Simulation summary

We ran PET-OMat-S (machine-learned potential) on Cd3HgS2Se2 (space group Pm) and found that its volume is 28.2 Å³ per atom.